r2SCAN+D3(BJ) predicts that Sn2SSe3 (P-3m1, No. 164) has a lattice constant a of 3.785 Å, a lattice constant c of 24.60 Å, a density of 5.512 g/cm³, a mean distance to the nearest neighbour of 2.670 Å, a shortest distance from S to its first shell of neighbours of 2.609 Å and a longest distance from S to its first shell of neighbours of 2.609 Å.
r2SCAN predicts that InTlS2 (I4/mcm, No. 140) (on the lattice of TlInSe2) has a mean distance to the nearest neighbour of 2.754 Å and a mean distance from the S site to its 2 nearest neighbours of 2.521 Å.
PET-MAD-S 1.6 (machine-learned potential) predicts that Mo4Ta (Fmmm, No. 69) has a volume of 16.2 Å³/atom.
PBEsol gives Ti4CN3 (R-3m, No. 166) (+1.5% biaxial strain in the (0001) plane) a strain normal to the (0001) plane of -0.939 %.
SevenNet-0 (machine-learned potential) gives BaSrHf2O6 (P4/mmm) (at 9 GPa) a volume of 13.8 Å³/atom.
r2SCAN+D3(BJ) predicts that AlB5N3P3 (P3m1, No. 156) has a volume of 9.5 Å³/atom.
r2SCAN+D3(BJ) predicts that ZnCd2Cl6 (P-3m1, No. 164) (+3% uniaxial strain along [11-20]) has a theoretical smallest direct gap of 4.271 eV.
PET-OMAD-S+D3(BJ) (machine-learned potential) gives InGaPSb (Pmm2) a volume of 25.9 Å³/atom.
vdW-DF-C09 predicts that L12 Al3Sc (Pm-3m, No. 221) has a density of states within about 0.2 eV of the Fermi level of 0.317 states/eV per atom and a mean Fermi velocity of 7.363 10⁵ m/s.
HSE06@PBE predicts that PbSi5C6 (P3m1, No. 156) has a theoretical band gap of 1.04 eV.
r2SCAN gives Ge2Sc2S2Te3 (Cm, No. 8) (at 3 GPa) a mean electron effective mass of 0.52 m_e.
PBE predicts that zinc-blende SiGe (F-43m, No. 216) (+2.4% biaxial strain in the (110) plane) has a volume of 23.0 Å³/atom.